First-principles data

B3LYP-D4/C-PCM with no outer waters run on aqueous [NbO(OH)(H2O)4]²⁺, distorted octahedral, singlet finished: O-H bond length of the most positive H = 0.974 Å, zero-point energy = 300.2 kJ/mol, coordination number of Nb = 6
PBEsol on HSE06 geometries run on diamond (C), Al substitutional (Al_{C}), charge +1, spin 1, about C3v symmetry, nucleus: C with 3 C at 1.49 to 1.50 Å and 1 Al at 1.81 Å, with the most spin, mean of 3 alike (remark: probably depends on the cell's size) finished: isotropic ¹³C hyperfine coupling a = 6.12 MHz, axial ¹³C hyperfine coupling b (A∥ = a + 2b) = 10.6 MHz, net spin on the atom (in its Voronoi cell) = 0.176 electrons